| formula | method | shortest Pt-F distance, centre to ligand [Å] | max. Pt-F bond length (central atom to ligand) [Å] | IAO atomic charge at the Pt center [e] | Bader partial charge on the Pt centre [e] |
|---|---|---|---|---|---|
| gaseous PtF5 | PBE0-D3(BJ) | 1.841 | 1.855 | 2.20 | 2.30 |